Calculated properties

1. Al$_{10}$Ru$_2$NbTaTi$_2$ in I4/mmm: PBEsol+SOC electronic DOS in a window of about ±0.4 eV centered on the Fermi energy 0.649 states/eV per atom
2. HfZr2Zn3 in I4/mmm, I4/mmm order with 56% unlike pairs: PBEsol electronic DOS in a window of about ±0.4 eV centered on the Fermi energy 0.475 states/eV per atom, total energy with respect to the P4/mmm-ordered phase -0.091 meV per atom
3. Ge$_3$Sc$_2$Se$_3$Te$_3$ in R3m: r2SCAN+rVV10 electronic DOS in a window of about ±0.4 eV centered on the Fermi energy 0.197 states/eV per atom
4. Sb$_3$Ga$_3$N$_5$As in P3m1: rev-vdW-DF2 electronic DOS in a window of about ±0.4 eV centered on the Fermi energy 0.255 states/eV per atom
5. MgFeCl6 in R-3, spins ferromagnetic: SOGGA electronic DOS in a window of about ±0.4 eV centered on the Fermi energy 0.477 states/eV per atom, spin polarization ratio near the Fermi energy -86.29 %, maximum spin magnetic moment on a single atom 1.642 Bohr magnetons
6. ordered Zr$_{0.2}$Ti$_{0.8}$Se$_2$ in P$\bar{3}$m1: LDA electronic DOS in a window of about ±0.4 eV centered on the Fermi energy 0.396 states/eV per atom
7. IrMoTaMn in P4$_2$/mmc: PBEsol electronic DOS in a window of about ±0.4 eV centered on the Fermi energy 0.571 states/eV per atom, spin polarization ratio near the Fermi energy 45.98 %, maximum spin magnetic moment on a single atom 3.041 Bohr magnetons, orbital part of the moment on the most strongly magnetic element 0.078 Bohr magnetons, total energy with respect to the F$\bar{4}$3m-ordered phase -38.50 meV per atom
8. Fe10InSn in C2/m: r2SCAN electronic DOS in a window of about ±0.4 eV centered on the Fermi energy 0.627 states/eV per atom, spin polarization ratio near the Fermi energy -48.18 %, maximum spin magnetic moment on a single atom 2.857 Bohr magnetons
9. C12H16Cl2AuN4O2 in P-1, at 2 GPa: rVV10 (remark: doubtful: the average over energy may be far from the value at the Fermi level itself, and can even change the other way) electronic DOS in a window of about ±0.4 eV centered on the Fermi energy 0.073 states/eV per atom
10. In$_8$La$_2$SrBa$_5$ in I4/mmm, ε$_{biax}$ = +2% in the (100) plane: PBEsol electronic DOS in a window of about ±0.4 eV centered on the Fermi energy 0.746 states/eV per atom, strain energy E$_s$ 6.332 meV per atom, half-trace of the in-plane stress tensor (compression negative) 1.410 GPa
11. Sn$_4$Cu$_3$GeO$_8$ in Pm, at 3 GPa: LDA electronic DOS in a window of about ±0.4 eV centered on the Fermi energy 0.405 states/eV per atom, spin polarization ratio near the Fermi energy -19.74 %, maximum spin magnetic moment on a single atom 0.217 Bohr magnetons
12. PtCoSe$_4$ in P2/c: r2SCAN+rVV10 electronic DOS in a window of about ±0.4 eV centered on the Fermi energy 0.348 states/eV per atom, total energy with respect to the P2/m-ordered phase -1.568 meV per atom
13. ZnPdLa in Pnma: PBEsol electronic DOS in a window of about ±0.4 eV centered on the Fermi energy 0.653 states/eV per atom
14. MnGe2 in P4/mmm, spins alternating (001) planes: PBEsol+SOC electronic DOS in a window of about ±0.4 eV centered on the Fermi energy 0.638 states/eV per atom, maximum spin magnetic moment on a single atom 0.698 Bohr magnetons, maximum absolute local orbital moment 0.007 Bohr magnetons, total energy relative to the ferromagnetically initialized calculation -1.34 meV per Mn atom
15. Ga$_2$Ir$_4$Ca$_4$SiGe in I4mm: HSE06 electronic DOS in a window of about ±0.4 eV centered on the Fermi energy 0.344 states/eV per atom
16. Al$_8$AuPd$_7$ in Cm: SG4 electronic DOS in a window of about ±0.4 eV centered on the Fermi energy 0.376 states/eV per atom